DFT results

We ran PBEsol on the (100) ordered Ba0.5Sr0.5Si2 surface in I-4m2 (6.7-Å-thick slab) and found that its surface energy is 0.9 J/m2. When the (010) Sc2Nb2AuAg surface in Cm (7.6-Å-thick slab) is calculated with r2SCAN, the surface energy is 1.6 J/m2. We ran PBE on the (001) Nb2MnSi6 surface in C222 (19.6-Å-thick slab) and found that its surface energy is 1.9 J/m2. When the (11-20) K2PtC2 surface in P-3m1 (10.2-Å-thick slab) is calculated with LDA (remark: doubtful: it includes the strain energy of another functional's geometry), the surface energy is 0.4 J/m2. We ran PBE on the (001) Ta2WSi6 surface in C222 (13.1-Å-thick slab) and found that its surface energy is 2.2 J/m2. When the (001) surface of rock-salt ZrN in Fm-3m (11.5 Å film) is calculated with MACE-MPA-0 (machine-learned potential), the surface energy is 1.4 J/m2. When the (11-20) facet of TiP (titanium monophosphide) in P63/mmc (6.9-Å-thick slab) is calculated with LDA (remark: doubtful: it includes the strain energy of another functional's geometry), the surface energy is 2.1 J/m2. We ran MACE-MPA-0+D3(BJ) (machine-learned potential) on the (11-20) surface of LuGaO3 in R3c (5.4 Å film) and found that its surface energy is 1.4 J/m2. We ran PET-OMat-S+D3(BJ) (machine-learned potential) on the (100) monoclinic gallium(III) oxide surface (18.2-Å-thick slab) and found that its surface energy is 0.7 J/m2. We ran EAM (force field) on the (10-10) surface of L11 NiCu in R-3m (5.6 Å film) and found that its surface energy is 1.8 J/m2. When the (001) CoNiAl2 surface in P21 (13.7-Å-thick slab) is calculated with LDA (remark: doubtful: it includes the strain energy of another functional's geometry), the surface energy is 2.8 J/m2. We ran PBE on the (110) TiGeSi surface in F222 (6.4-Å-thick slab) and found that its surface energy is 1.5 J/m2. When the (110) surface of ScB2N3 in C2/m (7.6 Å film) is calculated with PBE, the surface energy is 1.2 J/m2. We ran PBEsol on the (11-20) In2AlNP2 surface in P3m1 (3.8-Å-thick slab) and found that its surface energy is 0.6 J/m2. We ran PET-OMat-S (machine-learned potential) on the (110) L10 iron platinum surface (9.5-Å-thick slab) and found that its surface energy is 2.2 J/m2. When the (11-20) Al5N2P2As surface in R3m (3.6-Å-thick slab) is calculated with r2SCAN (remark: doubtful: it includes the strain energy of another functional's geometry), the surface energy is 0.3 J/m2. We ran PBEsol on the (110) MgCu surface in P4mm (6.6-Å-thick slab) and found that its surface energy is 1.1 J/m2. We ran PBEsol on the (10-10) Zr3CN2 surface in P-3m1 (8.5-Å-thick slab) and found that its surface energy is 2.9 J/m2. When the (11-20) In3AsSb2 surface in P-3m1 (8.2-Å-thick slab) is calculated with r2SCAN (remark: doubtful: it includes the strain energy of another functional's geometry), the surface energy is 0.5 J/m2. Measurements on Ge (Fd-3m) find a surface energy of 1.06 J/m² ({111} implied). We ran revPBE on the (0001) facet of Ge (germanium) in P63/mmc (17.4-Å-thick slab) (remark: doubtful: it includes the strain energy of another functional's geometry) and found that its surface energy is 0.3 J/m2. When the (100) surface of LaCuAl3 in I4mm (10.6 Å film) is calculated with WC (remark: doubtful: it includes the strain energy of another functional's geometry), the surface energy is 1.4 J/m2. We ran PET-OMat-S (machine-learned potential) on the (0001) surface of TaGe2 in P6222 (11.2 Å film) and found that its surface energy is 1.5 J/m2. In experiments on SiO2 (quartz, P3121), the mean surface energy is 0.78 J/m² (powder). When the (0001) surface of α-quartz SiO2 in P3121 (7.3 Å film) is calculated with Vashishta (force field), the surface energy is 0.3 J/m2. We ran PET-MAD-S 1.6 (machine-learned potential) on the (001) surface of CaI2 in Pnnm (13.7 Å film) and found that its surface energy is 0.3 J/m2. We ran PET-MAD-S 1.6 (machine-learned potential) on the (100) surface of PtPdF8 in C2 (10.1 Å film) and found that its surface energy is 0.6 J/m2. We ran PET-OMat-S (machine-learned potential) on the (11-20) surface of Ru2RhCo2 in R3m (7.8 Å film) and found that its surface energy is 2.4 J/m2. We ran PET-OMat-S (machine-learned potential) on the (11-20) 9R-zinc sulphide surface (7.5-Å-thick slab) and found that its surface energy is 0.4 J/m2. We ran PBE+D3(BJ) on the (11-20) AsP surface in R3m (5.4-Å-thick slab) (remark: doubtful: it includes the strain energy of another functional's geometry) and found that its surface energy is 0.9 J/m2. We ran revPBE on the (11-20) Cd3S2Se surface in P3m1 (8.5-Å-thick slab) (remark: doubtful: it includes the strain energy of another functional's geometry) and found that its surface energy is 0.2 J/m2. When the (0001) LuAl3 surface in P63/mmc (4.6-Å-thick slab) is calculated with MACE-MPA-0 (machine-learned potential), the surface energy is 1.1 J/m2. When the (110) CsCl-type VMn surface (15.9-Å-thick slab) is calculated with PET-MAD-S 1.6 (machine-learned potential), the surface energy is 3.5 J/m2. When the (11-20) surface of PtSeTe in P3m1 (5.9 Å film) is calculated with rev-vdW-DF2 (remark: doubtful: it includes the strain energy of another functional's geometry), the surface energy is 0.9 J/m2.